{"compound": "PbSnI6", "system": "2D form, under an in-plane biaxial strain of +2.4%", "method": "GLLB-SC", "harmonic average of the effective mass of holes over crystal directions [m_e]": 1.562}
{"compound": "monoclinic ordered Ge2.5Si0.5N4", "space_group": "Pm", "system": "uniaxial strain ∥ [010]: +2.25%", "method": "PBE", "distance from Si to its farthest first-shell neighbor [Å]": 1.815, "avg. transverse strain εT [%]": -0.434}
{"compound": "trigonal Li2SrCrO4", "space_group": "P3121", "method": "PBE+U", "unit-cell edge length a [Å]": 5.193, "lattice parameter c [Å]": 12.79}
{"compound": "η2-AlCu", "system": "under biaxial strain of +2.4% in the (001) plane, other dimensions fixed", "method": "LDA", "calculated band gap [eV]": 0.0, "experiment": "unstrained AlCu (C2/m): band gap = 0 eV (metallic, no gap)"}